DFT results

Si3N4(10-10) (β phase, NH2 coverage: 4.5 nm⁻², NH coverage: 4.5 nm⁻²), recoil ejection of NH2 from the surface, NH2 with 1 N-Si bond to the surface given 5.418 eV of translational energy straight out along the normal, its N starting 0.52 Å under the highest atom, single run in a 1.32 nm² cell at 0 K / r²SCAN molecular dynamics / force pulling the NH2 back (at 7.01 fs): 3.86 eV/Å / force pulling the NH2 back (at 15.56 fs): 2.84 eV/Å / force pulling the NH2 back (at 27.56 fs): 1.19 eV/Å / force pulling the NH2 back (at 42.56 fs): 0.47 eV/Å / force pulling the NH2 back (at 60.56 fs): 0.33 eV/Å